DFT results

* hexagonal V4GaSnC2 [P-6m2]: PBEsol D(E) averaged from about 0.2 eV below to about 0.2 eV above EF 0.619 states/eV per atom, arithmetic mean of the Voigt and Reuss shear moduli 112.1 GPa, E_Hill 278.7 GPa, elastic stiffness coefficient c11 322.3 GPa, elastic stiffness coefficient c12 100.0 GPa, elastic stiffness coefficient c13 119.7 GPa
* monoclinic Ga2B2AsP3 [Pm]: PBEsol lowest optical phonon frequency at Γ (imaginary shown as negative) 73.29 cm-1